First-principles data

PBEsol run on MgIrGe (P-62m, hexagonal), (10-10) facet, 5.7 Å thick finished: WF = 4.16 eV
r²SCAN run on MgGa2Al2 (I4/mmm), (100) surface, 8.2 Å film finished: WF = 4.39 eV
r²SCAN run on CsFe2Se3 (Cmcm), (110) surface, 14.8 Å film (remark: doubtful) finished: WF = 3.66 eV
PBEsol run on In2Se, slab cut parallel to the (001) plane, thickness of about 9 Å, with substitution of the outermost In by Li finished: WF = 2.66 eV